DFT results

formula, space group, functional, largest spin moment within a sphere [μB]
BaAuF6, C2/m, r2SCAN, 0.38